Calculated properties

3C-silicon carbide, Hf(C) defect, uncharged, Hf shifted off its lattice site, akin to an interstitial next to a vacancy, 1E20 defects per cm³, temperature 300 K, relaxation-time approx. by PBEsol (partly with r2SCAN force constants) + T-matrix and Boltzmann transport (remark: the same calculation in r2SCAN missed its lab check; may not be converged in the phonon mesh; from a small supercell, whose images affect the defect strongly) -> cut-off frequency below which phonon modes account for 50% of the lattice heat conduction 3.9 THz, phonon mean free path (MFP) at which cumulative κ reaches 50% of the total 180 nm
ZnInGaO4 (R3m), Sb on Zn's site, ordered model, charge +1, no free-carrier scattering, 1e20 defects/cm³, 300 K, relaxation-time approximation by HSE06 (partly with r2SCAN force constants) + T-matrix and Boltzmann transport (remark: the same calculation in r2SCAN missed its lab check on dopants that give free carriers; the defect's scattering is probably a little low; the real, disordered material conducts heat much less well) -> cut-off frequency below which phonon modes account for 50% of the lattice heat conduction 2.2 THz, phonon mean free path (MFP) at which cumulative κ reaches 50% of the total 38 nm
corundum-type gallium oxide, H(i) defect, +1 charge state, 1 × 10²⁰ defects per cm³, at 300 K within the relaxation time approximation, excluding scattering by free carriers by PBEsol (partly with r2SCAN force constants) + T-matrix and Boltzmann transport (remark: the same calculation in r2SCAN missed its lab check on dopants that give free carriers; the defect's scattering is probably a little low) -> cut-off frequency below which phonon modes account for 50% of the lattice heat conduction 2.4 THz, phonon mean free path (MFP) at which cumulative κ reaches 50% of the total 63 nm
carbon (C) (Fd-3m, cubic), F(i) defect, uncharged, spin moment 1 μ_B per defect, 1e20 defects per cm³, 300 K, single-mode relaxation time approximation by PBEsol (partly with r2SCAN force constants) + T-matrix and Boltzmann transport (remark: the same calculation in r2SCAN missed its lab check; leaves out scattering by the defect's spin or reorientation; from a small supercell, whose images affect the defect strongly; rough, as an atom is too loosely held to be harmonic) -> cut-off frequency below which phonon modes account for 50% of the lattice heat conduction 11 THz, phonon mean free path (MFP) at which cumulative κ reaches 50% of the total 340 nm
cubic boron nitride, H(N) defect, +2 charge state, 1 × 10²⁰ defects per cm³, at 300 K within the relaxation time approximation, excluding scattering by free carriers by HSE06 (partly with r2SCAN force constants) + T-matrix and Boltzmann transport (remark: the same calculation in r2SCAN missed its lab check on dopants that give free carriers; the defect's scattering is probably a little low; from a small supercell, whose images affect the defect strongly; rough, as a distortion around the defect is nearly unstable) -> cut-off frequency below which phonon modes account for 50% of the lattice heat conduction 6.0 THz, phonon mean free path (MFP) at which cumulative κ reaches 50% of the total 480 nm
zinc-blende indium phosphide (F-43m, cubic), Ta(In) defect, +2 charge state, 1 × 10²⁰ defects per cm³, at 300 K within the relaxation time approximation, excluding scattering by free carriers by r2SCAN + T-matrix and Boltzmann transport (remark: this method missed its lab check on dopants that give free carriers; the defect's scattering is probably a little low) -> cut-off frequency below which phonon modes account for 50% of the lattice heat conduction 1.1 THz, phonon mean free path (MFP) at which cumulative κ reaches 50% of the total 390 nm
wurtzite zinc oxide, vanadium incorporated on the Zn sublattice, +3 charge state, 1 × 10²⁰ defects per cm³, at 300 K within the relaxation time approximation, excluding scattering by free carriers by r2SCAN + T-matrix and Boltzmann transport (remark: this method missed its lab check on dopants that give free carriers; the defect's scattering is probably a little low) -> cut-off frequency below which phonon modes account for 50% of the lattice heat conduction 1.6 THz, phonon mean free path (MFP) at which cumulative κ reaches 50% of the total 140 nm
cubic BAs (F-43m), Si on As's site, charge -1, no free-carrier scattering, 1e20 defects/cm³, 300 K, relaxation-time approximation by HSE06 (partly with r2SCAN force constants) + T-matrix and Boltzmann transport (remark: the same calculation in r2SCAN missed its lab check on dopants that give free carriers) -> cut-off frequency below which phonon modes account for 50% of the lattice heat conduction 3.9 THz, phonon mean free path (MFP) at which cumulative κ reaches 50% of the total 400 nm
wurtzite gallium nitride, Br(N) defect, +2 charge state, 1 × 10²⁰ defects per cm³, at 300 K within the relaxation time approximation, excluding scattering by free carriers by HSE06 (partly with r2SCAN force constants) + T-matrix and Boltzmann transport (remark: the same calculation in r2SCAN missed its lab check on dopants that give free carriers; the defect's scattering is probably a little low) -> cut-off frequency below which phonon modes account for 50% of the lattice heat conduction 1.7 THz, phonon mean free path (MFP) at which cumulative κ reaches 50% of the total 1300 nm
silicon-I, Mg(Si) defect, -2 charge state, 1 × 10²⁰ defects per cm³, at 300 K within the relaxation time approximation, excluding scattering by free carriers by r2SCAN + T-matrix and Boltzmann transport (remark: this method missed its lab check on dopants that give free carriers) -> cut-off frequency below which phonon modes account for 50% of the lattice heat conduction 1.7 THz, phonon mean free path (MFP) at which cumulative κ reaches 50% of the total 1200 nm
monoclinic zirconia (P21/c, monoclinic), In(Zr) defect, -1 charge state, 1 × 10²⁰ defects per cm³, at 300 K within the relaxation time approximation, excluding scattering by free carriers by HSE06 (partly with r2SCAN force constants) + T-matrix and Boltzmann transport (remark: the same calculation in r2SCAN missed its lab check on dopants that give free carriers; the defect's scattering is probably a little low; the host's anharmonic force constants fit less well than usual) -> cut-off frequency below which phonon modes account for 50% of the lattice heat conduction 2.7 THz, phonon mean free path (MFP) at which cumulative κ reaches 50% of the total 31 nm
periclase (magnesium oxide), Fe(i) defect, RTA at 300 K, q = +2, S = 4/2, n_def = 1×10²⁰ cm⁻³, without phonon–carrier scattering by r2SCAN + T-matrix and Boltzmann transport (remark: this method missed its lab check on dopants that give free carriers; the defect's scattering is probably a little low; leaves out scattering by the defect's spin or reorientation; rough, as an atom is too loosely held to be harmonic) -> cut-off frequency below which phonon modes account for 50% of the lattice heat conduction 6.3 THz, phonon mean free path (MFP) at which cumulative κ reaches 50% of the total 20 nm